| crystal | space group | system | functional | result |
|---|---|---|---|---|
| Au₅Al | P4/mmm, tetragonal | - | DFT-r2SCAN | density of states within about 0.2 eV of the Fermi level 0.272 states/eV per atom |
| Fe2Co3Al | C2/m | - | DFT-HSE06 | density of states within about 0.2 eV of the Fermi level 0.307 states/eV per atom; spin polarisation near the Fermi level -19.83 %; largest spin moment on one atom 3.202 μB |
| CoNi₃GeSi₃ | R3, rhombohedral | - | DFT-r2SCAN | density of states within about 0.2 eV of the Fermi level 0.311 states/eV per atom |
| Zr₃SSe₂Te₃ | P3m1, trigonal | - | rMS-RPBEl | density of states within about 0.2 eV of the Fermi level 0.201 states/eV per atom |
| Nb₃Pt | Pm3̄n, cubic | on the lattice of Hf3Pt | DFT-r2SCAN | density of states within about 0.2 eV of the Fermi level 1.403 states/eV per atom |
| WC-type molybdenum monophosphide | - | -2% biaxial strain in the (11-20) plane | DFT-HSE06 | density of states within about 0.2 eV of the Fermi level 0.295 states/eV per atom; mean Fermi velocity 7.718 10⁵ m/s; energy relative to the unstrained cell 19.28 meV/atom; mean in-plane stress, positive in tension -11.05 GPa |
| TiMnCo4 | F-43m | +3% biaxial strain in the (001) plane | LDA (VWN) | density of states within about 0.2 eV of the Fermi level 1.226 states/eV per atom; spin polarisation near the Fermi level -42.29 %; largest spin moment on one atom 3.332 μB |
| AlNi₂Cu₅ | C2/m, monoclinic | at 5 GPa | DFT-r2SCAN | density of states within about 0.2 eV of the Fermi level 0.371 states/eV per atom |
| Ta2VFe3 | R-3m | - | DFT-PBEsol | density of states within about 0.2 eV of the Fermi level 1.292 states/eV per atom; spin polarisation near the Fermi level -11.90 %; largest spin moment on one atom 0.747 μB; orbital moment of the most magnetic element 0.067 μB; shear modulus (Hill average) 97.84 GPa; Young's modulus (Hill average) 258.2 GPa |
| layered perovskite Sr2MoO4 | I4/mmm | +2.4% shear strain between [110] and [001] | DFT-r2SCAN | density of states within about 0.2 eV of the Fermi level 0.336 states/eV per atom; energy relative to the unstrained cell 1.616 meV/atom; shear stress 1.529 GPa |
| ScPt₅Sb | P4/mmm, tetragonal | - | LAK | density of states within about 0.2 eV of the Fermi level 0.163 states/eV per atom |
| Nb₄N₅ | I4/m, tetragonal | - | r²SCAN-L | density of states within about 0.2 eV of the Fermi level 0.216 states/eV per atom |
| Mo2GaC MAX phase | P63/mmc | -2.4% uniaxial strain along [0001], other dimensions held | DFT-r2SCAN | density of states within about 0.2 eV of the Fermi level 0.518 states/eV per atom; energy relative to the unstrained cell 7.452 meV/atom; uniaxial stress, positive in tension -7.791 GPa |
| MgHg₂ZnO₄ | Pmm2, orthorhombic | on the lattice of MgCd2ZnO4 | PBEsol+D3 | density of states within about 0.2 eV of the Fermi level 0.148 states/eV per atom |
| ScPdCu3Ni | R3m | +1.5% biaxial strain in the (0001) plane | DFT (LDA) | density of states within about 0.2 eV of the Fermi level 0.469 states/eV per atom |
| U3Si | I4/mcm | +2.4% biaxial strain in the (100) plane, other dimensions held | DFT-r2SCAN | density of states within about 0.2 eV of the Fermi level 1.972 states/eV per atom; energy relative to the unstrained cell 23.36 meV/atom; mean in-plane stress, positive in tension 7.695 GPa |